Calculated properties

Within r2SCAN with HSE06 band edges, S on P's site in beta-RuP4 [P-1] (site 2i at 0.27 0.43 0.45) (remark: further charges may be stable) is found to have a (+1/0) charge transition level above the VBM of 1.91 eV and a (+1/0) charge transition level below the CBM of 0.02 eV.
Within HSE06 hybrid DFT, interstitial H in Hf₂TeS₆ [C2/m] is found to have a (+1/−1) charge transition level above the VBM of 1.42 eV and a (+1/−1) charge transition level below the CBM of 0.33 eV.